Calculated properties

[r²SCAN] AsPO5 [P212121] (remark: signs depend on the cell's orientation): d14 (SHG) = 0.28 pm/V
[r²SCAN] SeS [C2] (remark: signs depend on the cell's orientation): d16 (SHG) = -24.7 pm/V, d14 (SHG) = -23.1 pm/V, d22 (SHG) = -7.60 pm/V, d23 (SHG) = -6.70 pm/V
[r²SCAN] AgBiMo₂O₈ [I-4m2] (remark: signs depend on the cell's orientation): d31 (SHG) = -8.00 pm/V
[r²SCAN] Cu2Ga2Se3S [C2] (remark: signs depend on the cell's orientation): d23 (SHG) = 41.9 pm/V, d14 (SHG) = 33.8 pm/V, d16 (SHG) = -30.1 pm/V, d22 (SHG) = 7.25 pm/V
[r²SCAN] CdZnTe₂ [Cm] (remark: signs depend on the cell's orientation): d31 (SHG) = -39.4 pm/V, d11 (SHG) = -28.2 pm/V, d33 (SHG) = 23.7 pm/V, d12 (SHG) = 22.8 pm/V, d32 (SHG) = 12.1 pm/V, d13 (SHG) = -5.13 pm/V
[r²SCAN] dravite tourmaline NaMg₃Al₆Si₆O₁₈(BO₃)₃(OH)₄ (remark: signs depend on the cell's orientation): d33 (SHG) = 0.53 pm/V, d22 (SHG) = 0.31 pm/V, d31 (SHG) = -0.06 pm/V
[r²SCAN] B₂AsP [P-4m2] (remark: signs depend on the cell's orientation): d31 (SHG) = -9.55 pm/V
[r²SCAN] CdC₇H₂O₆·3H₂O [P1] (remark: signs depend on the cell's orientation): d31 (SHG) = 0.12 pm/V, d16 (SHG) = -0.07 pm/V, d14 (SHG) = -0.05 pm/V, d12 (SHG) = -0.05 pm/V
[r²SCAN] Ag₃VSe₂S₂ [Cmm2] (remark: signs depend on the cell's orientation): d33 (SHG) = -12.8 pm/V, d31 (SHG) = -4.49 pm/V, d32 (SHG) = -0.83 pm/V
[r²SCAN] CdZn₄O₅ [I-4m2] (remark: signs depend on the cell's orientation): d31 (SHG) = 44.8 pm/V
[r²SCAN] ZnIn₂Te₄ [P-42m] (remark: signs depend on the cell's orientation): d14 (SHG) = 100 pm/V
[r²SCAN] Ca(AsF₆)₂ [P-4m2] (remark: signs depend on the cell's orientation): d31 (SHG) = -0.32 pm/V
[r²SCAN] CdZnSe₂ [Pmn2₁] (remark: signs depend on the cell's orientation): d33 (SHG) = -27.2 pm/V, d32 (SHG) = 11.3 pm/V, d31 (SHG) = 11.1 pm/V
[r²SCAN] Tl₄SiS₄ [Cc] (remark: signs depend on the cell's orientation): d11 (SHG) = 17.4 pm/V, d32 (SHG) = 11.7 pm/V, d31 (SHG) = 5.22 pm/V, d33 (SHG) = -3.11 pm/V, d13 (SHG) = 1.79 pm/V, d12 (SHG) = 0.40 pm/V
[r²SCAN] luzonite-type InGa₃N₄ (remark: signs depend on the cell's orientation): d14 (SHG) = 1.51 pm/V
[r²SCAN] Mg₄Te₃Se [R3m] (remark: signs depend on the cell's orientation): d33 (SHG) = -9.52 pm/V, d22 (SHG) = -6.62 pm/V, d31 (SHG) = 4.87 pm/V
[r²SCAN] Li₈N₂Se [I4₁md] (remark: signs depend on the cell's orientation): d33 (SHG) = 4.41 pm/V, d31 (SHG) = -1.00 pm/V
[r²SCAN] CaAlAsO [P6₃mc] (remark: signs depend on the cell's orientation): d31 (SHG) = -3.08 pm/V, d33 (SHG) = -2.42 pm/V
[r²SCAN] C₆H₁₅BrN₃NaO₃ [P31c] (remark: signs depend on the cell's orientation): d33 (SHG) = -0.63 pm/V, d11 (SHG) = 0.35 pm/V, d31 (SHG) = -0.10 pm/V
[r²SCAN] Ag₂CdZn₃Ga₂S₈ [P1] (remark: signs depend on the cell's orientation): d11 (SHG) = 15.3 pm/V, d12 (SHG) = -5.56 pm/V, d13 (SHG) = -5.24 pm/V, d32 (SHG) = 2.70 pm/V, d31 (SHG) = -1.97 pm/V, d22 (SHG) = -1.77 pm/V
[r²SCAN] Bi₁₂SiO₂₀ [I23] (remark: signs depend on the cell's orientation): d14 (SHG) = -4.83 pm/V
[r²SCAN] BaGeTeO₆ [P312] (remark: signs depend on the cell's orientation): d22 (SHG) = -1.19 pm/V
[r²SCAN] Zn₄TeSe₂S [I-42m] (remark: signs depend on the cell's orientation): d14 (SHG) = 24.3 pm/V
[r²SCAN] Ba₂Cu₂TeSF₂ [P4mm] (remark: signs depend on the cell's orientation): d31 (SHG) = 4.04 pm/V, d33 (SHG) = 1.36 pm/V